{"formula": "Ge", "case": "complex of a F interstitial and Si at a substitutional site (F_i–Si_Ge), in its lowest form at each charge", "xc": "DFT (r2SCAN)", "lowest principal elastic dipole moment at charge +1 and E_F = E_v (positive sign: defect expands the lattice) [eV]": 3.0, "intermediate principal component of the defect elastic dipole in charge state +1, Fermi energy at the valence-band maximum, positive for a defect that expands the host [eV]": 3.0, "largest principal value of the elastic dipole tensor in charge state +1 with the Fermi level at the VBM (positive for lattice expansion) [eV]": 14.7}